crystal, symmetry, functional, result
Zn3Mo2O9, #11, DFT (PBEsol), net magnetic moment μ 0.00 μB/atom
Rb2In2B2P4O16(OH)2, #2, HSE06 hybrid DFT, computed minimum vertical gap between the valence and conduction bands 6.29 eV
Ru63Sb, #42, r2SCAN meta-GGA, bulk modulus K 333 GPa
Zr4TaAl3, I4/mcm, DFT (PBEsol), bulk modulus K 121 GPa